DFT results

Task: estimate the r2SCAN result for orthorhombic IrTa (space group Pnma).
Answer: density of electronic states g(E) within roughly 0.2 eV on either side of the Fermi level 0.409 states/eV per atom

Q: What does vdW-DF-cx give for hexagonal ReMoS4 (space group P-6m2) (remark: doubtful: the average over energy may be far from the value at the Fermi level itself, and can even change the other way)?
A: The density of electronic states g(E) within roughly 0.2 eV on either side of the Fermi level is 0.566 states/eV per atom.

Task: estimate the WC result for rhombohedral CoMn3V2Ge2 (space group R3m) (remark: doubtful: the average over energy may be far from the value at the Fermi level itself, and can even change the other way).
Answer: density of electronic states g(E) within roughly 0.2 eV on either side of the Fermi level 0.309 states/eV per atom

Task: estimate the r2SCAN result for Sr2CuO3 (space group Immm) (+3% biaxial strain in the (100) plane, other dimensions held).
Answer: density of electronic states g(E) within roughly 0.2 eV on either side of the Fermi level 0.122 states/eV per atom, ΔE vs. the undeformed cell 21.76 meV atom⁻¹ and mean biaxial stress (tension positive) 7.663 GPa

Task: estimate the HSE06 result for Ge (space group P6/mmm).
Answer: density of electronic states g(E) within roughly 0.2 eV on either side of the Fermi level 0.358 states/eV per atom and mean Fermi speed 16.87 10⁵ m/s

Task: estimate the revTPSS result for tetragonal ordered Hf0.5Ti2.5Sn2 (space group P4/m).
Answer: density of electronic states g(E) within roughly 0.2 eV on either side of the Fermi level 0.910 states/eV per atom

When unstrained Co2MnSi (L21, Fm-3m) is measured, the ordered moment is 3.6 μB (for Mn).
Task: estimate the TPSS result for cubic Co2MnSi (space group Fm-3m) (using the MnRh2Si cell parameters).
Answer: density of electronic states g(E) within roughly 0.2 eV on either side of the Fermi level 0.404 states/eV per atom, mean Fermi speed 4.267 10⁵ m/s, spin polarisation of the electronic states near the Fermi level 84.11 % and largest on-site spin moment 3.183 Bohr magnetons

Task: estimate the HSE06 result for TaRuCoCu (space group Pmmm).
Answer: density of electronic states g(E) within roughly 0.2 eV on either side of the Fermi level 0.369 states/eV per atom, spin polarisation of the electronic states near the Fermi level 14.93 % and largest on-site spin moment 1.783 Bohr magnetons